With rev-vdW-DF2, we obtain for the SiH₄–ScSi(010) adsorption system (scandium/silicon surface termination, Miller indices in the c < a < b setting) a minimum bond length from adsorbed-species silicon to surface scandium of 2.77 Å, a minimum bond length from adsorbed-species hydrogen to surface scandium of 1.98 Å and a longest silicon-hydrogen bond length in the adsorbate of 1.71 Å.